## CoCrAs2 (No. 164)
r²SCAN results
mean atoms-in-molecules (AIM) charge on Cr: 0.96 e
mean atoms-in-molecules (AIM) charge on Co: 0.16 e
mean atoms-in-molecules (AIM) charge on As: -0.56 e

## C16H14Cl2N2O2 (P-1)
r²SCAN+rVV10 results
mean atoms-in-molecules (AIM) charge on C: 0.16 e
mean atoms-in-molecules (AIM) charge on H: 0.15 e
mean atoms-in-molecules (AIM) charge on O: -1.22 e
mean atoms-in-molecules (AIM) charge on N: -0.86 e
mean atoms-in-molecules (AIM) charge on Cl: -0.27 e

## Co2CdKCl8 (No. 2)
r²SCAN+U+rVV10 results
mean atoms-in-molecules (AIM) charge on K: 0.90 e
mean atoms-in-molecules (AIM) charge on Cd: 1.25 e
mean atoms-in-molecules (AIM) charge on Co: 1.29 e
mean atoms-in-molecules (AIM) charge on Cl: -0.59 e

## BaNb2As2 (I4/mmm)
r²SCAN results
mean atoms-in-molecules (AIM) charge on Ba: 1.33 e
mean atoms-in-molecules (AIM) charge on Nb: 0.77 e
mean atoms-in-molecules (AIM) charge on As: -1.43 e

## SnNiCu2S4 (No. 5)
r²SCAN results
mean atoms-in-molecules (AIM) charge on Cu: 0.56 e
mean atoms-in-molecules (AIM) charge on Ni: 0.73 e
mean atoms-in-molecules (AIM) charge on Sn: 1.49 e
mean atoms-in-molecules (AIM) charge on S: -0.83 e

## EuRb3Si2O7 (No. 194)
r²SCAN results
mean atoms-in-molecules (AIM) charge on Rb: 0.85 e
mean atoms-in-molecules (AIM) charge on Eu: 2.16 e
mean atoms-in-molecules (AIM) charge on Si: 3.31 e
mean atoms-in-molecules (AIM) charge on O: -1.62 e

## NiTi2P3O12 (No. 167)
r²SCAN+U results
mean atoms-in-molecules (AIM) charge on Ni: 1.46 e
mean atoms-in-molecules (AIM) charge on Ti: 2.34 e
mean atoms-in-molecules (AIM) charge on P: 3.91 e
mean atoms-in-molecules (AIM) charge on O: -1.49 e

## Cr3Fe2O12 (No. 2)
r²SCAN+U results
mean atoms-in-molecules (AIM) charge on Fe: 2.01 e
mean atoms-in-molecules (AIM) charge on Cr: 2.22 e
mean atoms-in-molecules (AIM) charge on O: -0.89 e

## UKRbO4 (No. 107)
r²SCAN results
mean atoms-in-molecules (AIM) charge on Rb: 0.86 e
mean atoms-in-molecules (AIM) charge on K: 0.87 e
mean atoms-in-molecules (AIM) charge on U: 2.96 e
mean atoms-in-molecules (AIM) charge on O: -1.17 e

## Al2Bi2Cs2O7 (No. 164)
r²SCAN results
mean atoms-in-molecules (AIM) charge on Cs: 0.87 e
mean atoms-in-molecules (AIM) charge on Bi: 1.73 e
mean atoms-in-molecules (AIM) charge on Al: 2.56 e
mean atoms-in-molecules (AIM) charge on O: -1.48 e

## Ag2Hf(PO4)2 (P-3)
r²SCAN results
mean atoms-in-molecules (AIM) charge on Ag: 0.76 e
mean atoms-in-molecules (AIM) charge on Hf: 2.84 e
mean atoms-in-molecules (AIM) charge on P: 3.89 e
mean atoms-in-molecules (AIM) charge on O: -1.52 e

## ThBr3Cl (No. 12)
r²SCAN+rVV10 results
mean atoms-in-molecules (AIM) charge on Th: 2.49 e
mean atoms-in-molecules (AIM) charge on Br: -0.62 e
mean atoms-in-molecules (AIM) charge on Cl: -0.62 e

## Zn11PdSr (No. 12)
r²SCAN results
mean atoms-in-molecules (AIM) charge on Sr: 1.32 e
mean atoms-in-molecules (AIM) charge on Pd: -0.80 e
mean atoms-in-molecules (AIM) charge on Zn: -0.05 e

## C6H3Ag2ClO4S (No. 14)
r²SCAN+rVV10 results
mean atoms-in-molecules (AIM) charge on Ag: 0.70 e
mean atoms-in-molecules (AIM) charge on H: 0.10 e
mean atoms-in-molecules (AIM) charge on C: 0.09 e
mean atoms-in-molecules (AIM) charge on O: -1.33 e
mean atoms-in-molecules (AIM) charge on S: 3.32 e
mean atoms-in-molecules (AIM) charge on Cl: -0.27 e

## Sr2Pd3AuZn4 (P-4m2)
r²SCAN results
mean atoms-in-molecules (AIM) charge on Sr: 1.43 e
mean atoms-in-molecules (AIM) charge on Pd: -0.87 e
mean atoms-in-molecules (AIM) charge on Au: -0.86 e
mean atoms-in-molecules (AIM) charge on Zn: 0.15 e

## V4Y3EuO16 (No. 21)
r²SCAN results
mean atoms-in-molecules (AIM) charge on Eu: 2.20 e
mean atoms-in-molecules (AIM) charge on Y: 2.32 e
mean atoms-in-molecules (AIM) charge on V: 2.27 e
mean atoms-in-molecules (AIM) charge on O: -1.14 e

## La3PTe2 (No. 164)
r²SCAN+rVV10 results
mean atoms-in-molecules (AIM) charge on La: 1.56 e
mean atoms-in-molecules (AIM) charge on P: -1.88 e
mean atoms-in-molecules (AIM) charge on Te: -1.40 e

## Nb3Fe8Al (R3m)
r²SCAN results
mean atoms-in-molecules (AIM) charge on Nb: 0.88 e
mean atoms-in-molecules (AIM) charge on Fe: -0.45 e
mean atoms-in-molecules (AIM) charge on Al: 0.93 e

## Al5AgPtCa (No. 44)
r²SCAN results
mean atoms-in-molecules (AIM) charge on Ca: 1.42 e
mean atoms-in-molecules (AIM) charge on Pt: -4.25 e
mean atoms-in-molecules (AIM) charge on Ag: -2.58 e
mean atoms-in-molecules (AIM) charge on Al: 1.08 e

## AlIn8Mg2 (No. 123)
r²SCAN results
mean atoms-in-molecules (AIM) charge on Mg: 1.43 e
mean atoms-in-molecules (AIM) charge on In: -0.41 e
mean atoms-in-molecules (AIM) charge on Al: 0.44 e

## InYTl2Br6 (No. 146)
r²SCAN+rVV10 results
mean atoms-in-molecules (AIM) charge on Tl: 0.72 e
mean atoms-in-molecules (AIM) charge on Y: 2.08 e
mean atoms-in-molecules (AIM) charge on In: 0.75 e
mean atoms-in-molecules (AIM) charge on Br: -0.71 e

## K2Y2UTe6 (C2/m)
r²SCAN+rVV10 results
mean atoms-in-molecules (AIM) charge on K: 0.80 e
mean atoms-in-molecules (AIM) charge on Y: 1.87 e
mean atoms-in-molecules (AIM) charge on U: 1.81 e
mean atoms-in-molecules (AIM) charge on Te: -1.19 e

## Rh2Co3 (No. 71)
r²SCAN results
mean atoms-in-molecules (AIM) charge on Co: 0.29 e
mean atoms-in-molecules (AIM) charge on Rh: -0.43 e

## TlPrMo2O8 (Pbcn)
r²SCAN results
mean atoms-in-molecules (AIM) charge on Tl: 0.88 e
mean atoms-in-molecules (AIM) charge on Pr: 2.34 e
mean atoms-in-molecules (AIM) charge on Mo: 2.73 e
mean atoms-in-molecules (AIM) charge on O: -1.08 e

## Sr3RuO6 (P1)
r²SCAN results
mean atoms-in-molecules (AIM) charge on Sr: 1.61 e
mean atoms-in-molecules (AIM) charge on Ru: 2.24 e
mean atoms-in-molecules (AIM) charge on O: -1.18 e

## Zn2HgCs2Cl6 (No. 2)
r²SCAN+rVV10 results
mean atoms-in-molecules (AIM) charge on Cs: 0.88 e
mean atoms-in-molecules (AIM) charge on Hg: 0.01 e
mean atoms-in-molecules (AIM) charge on Zn: 1.15 e
mean atoms-in-molecules (AIM) charge on Cl: -0.68 e

## AgSrAs (No. 189)
r²SCAN results
mean atoms-in-molecules (AIM) charge on Sr: 1.39 e
mean atoms-in-molecules (AIM) charge on Ag: -0.11 e
mean atoms-in-molecules (AIM) charge on As: -1.28 e

## Al2Th3C2 (No. 139)
r²SCAN results
mean atoms-in-molecules (AIM) charge on Th: 1.64 e
mean atoms-in-molecules (AIM) charge on Al: -0.14 e
mean atoms-in-molecules (AIM) charge on C: -2.33 e

## GaPtV6 (No. 200)
r²SCAN results
mean atoms-in-molecules (AIM) charge on V: 0.58 e
mean atoms-in-molecules (AIM) charge on Pt: -2.34 e
mean atoms-in-molecules (AIM) charge on Ga: -1.16 e

## Al2NbTi (No. 119)
r²SCAN results
mean atoms-in-molecules (AIM) charge on Ti: 0.99 e
mean atoms-in-molecules (AIM) charge on Nb: -0.56 e
mean atoms-in-molecules (AIM) charge on Al: -0.22 e

## Ta2Si2O12S (No. 9)
r²SCAN results
mean atoms-in-molecules (AIM) charge on Ta: 3.14 e
mean atoms-in-molecules (AIM) charge on Si: 3.35 e
mean atoms-in-molecules (AIM) charge on S: 4.18 e
mean atoms-in-molecules (AIM) charge on O: -1.43 e

## KRb12O7 (No. 148)
r²SCAN+rVV10 results
mean atoms-in-molecules (AIM) charge on Rb: 0.75 e
mean atoms-in-molecules (AIM) charge on K: 0.81 e
mean atoms-in-molecules (AIM) charge on O: -1.40 e